DFT results

hexagonal MoTe2(0001) with a 4H SiC(0001)A overlayer
functional: r2SCAN+rVV10 with HSE06 band edges
valence-band offset (SiC minus MoTe2): -1.66 eV
conduction-band offset (SiC minus MoTe2): 0.272 eV

MgTe(11-20) with a Ga2AsP(001) [zincblende (100)] overlayer
functional: r2SCAN+rVV10 with HSE06 band edges
valence-band offset (Ga2AsP minus MgTe): 0.855 eV
conduction-band offset (Ga2AsP minus MgTe): -0.498 eV

cubic SrZrO3(100) with a Cs2HgO2(001) overlayer, lattice match 4
functional: r2SCAN+rVV10 with HSE06 band edges
valence-band offset (Cs2HgO2 minus SrZrO3): 0.992 eV
conduction-band offset (Cs2HgO2 minus SrZrO3): -0.449 eV

Ca3PN(110) with an InP(110) overlayer
functional: r2SCAN+rVV10 with HSE06 band edges
valence-band offset (InP minus Ca3PN): -0.803 eV
conduction-band offset (InP minus Ca3PN): -1.04 eV

KZnF3(100) with a ZnIn2Se4(100) overlayer
functional: r2SCAN+rVV10 with HSE06 band edges
valence-band offset (ZnIn2Se4 minus KZnF3): 0.748 eV
conduction-band offset (ZnIn2Se4 minus KZnF3): -3.81 eV

CdF2(111) with a Cu3PSe4(010) overlayer
functional: r2SCAN+rVV10 with HSE06 band edges
valence-band offset (Cu3PSe4 minus CdF2): 4.37 eV
conduction-band offset (Cu3PSe4 minus CdF2): 0.220 eV

Pa-3 RuSe2(100) on Fd-3m ZnGa2O4(100)
functional: r2SCAN+rVV10 with HSE06 band edges
valence-band offset (RuSe2 minus ZnGa2O4): 2.60 eV
conduction-band offset (RuSe2 minus ZnGa2O4): -0.597 eV

GeSe(100) with a PbZrO3(011) overlayer
functional: r2SCAN+rVV10 with HSE06 band edges
valence-band offset (PbZrO3 minus GeSe): -2.46 eV
conduction-band offset (PbZrO3 minus GeSe): -0.256 eV